Calculated properties

formula	space group	case	method	defect formation energy [eV]
monoclinic S7 Se1 V1 W3	Pm, no. 6	neutral vacancy on the sulfur sublattice (site 2 of 7), 24-atom supercell, referenced to the pure elements	r²SCAN+D3(BJ)	3.6